According to DFT (PBEsol), alpha-tin monoxide (P4/nmm, No. 129) has a ΔE_f of -1.32 eV atom⁻¹. As measured, SnO (P4/nmm) has a formation enthalpy of -285.8 kJ/mol (romarchite).